Within DFT-HSE06, Sr3CaZr4O12 in P-42m is found to have a calculated band-gap energy of 5.30 eV. Fe2Ni5Pd2 in C2/m was studied in DFT-HSE06, where its calculated band-gap energy equals 0.00 eV. Cr2NiB2 in Immm was studied in DFT-r2SCAN, where its calculated band-gap energy equals 0.00 eV. Within r²SCAN+rVV10, Se2Te4Ti2Zr in P3m1 (+1.6% (0001) biaxial strain, out-of-plane dimension fixed) is found to have a calculated band-gap energy of 0.00 eV. Within DFT-HSE06, CdHg2MgTe4 in I-42m is found to have a calculated band-gap energy of 1.05 eV. C12H8AgN5O3 in C2 was studied in HISS, where its calculated band-gap energy equals 3.82 eV. Within DFT-HSE06, Cr2GaInO8 in P-3m1 is found to have a calculated band-gap energy of 2.14 eV. Within DFT-r2SCAN, F3Pt in P321 is found to have a calculated band-gap energy of 0.00 eV.